According to r²SCAN+rVV10, HfCl4/Ru(0001), clean surface (intact molecule, surface coverage 0.99 nm^-2) has a d_min(Hf_ads-Ru_surf) of 2.54 Å, a d_min(Cl_ads-Ru_surf) of 2.45 Å and a largest Δd(Hf-Cl) on adsorption of 0.221 Å.